Compound & Case & Method & Remark & Apparent activation energy relative to the gas-phase reactant [eV] \\
\hline
RuF5* → RuF4* + F* on Ru(0001) already carrying 11.8 × 10¹⁴ Si adatoms/cm² & in-plane cell area 1.02 nm² & r2SCAN+rVV10//rev-vdW-DF2 & the same calculation in rev-vdW-DF2 missed its lab check on clean surfaces' barriers; the layer has a lower arrangement that the search missed; an earlier saddle may be higher; a reactant or product has no intact minimum; further bonds break past the saddle & -5.47 \\